formula, system, method, remark, "core-level Mo 3d5/2 binding energy (from the Fermi level, calibrated to one measured line) [eV]", core-level Mo 3d5/2 binding-energy shift (relative to the substrate's own line) [eV]
bare Mo(110) slab, "surface Mo atom (bonded to 10 Mo, and to Xe of the adsorbate; level with the adsorbate-free surface's top heavy atom) beside reacted XeF2 (split into Xe (on Mo) and 2 × F (on Mo)), adsorbed at an areal density of 0.89/nm²", PBEsol ΔSCF on r2SCAN+rVV10 geometries, "its lab check passed, but had no case like this; other products may be lower", 227.63, -0.27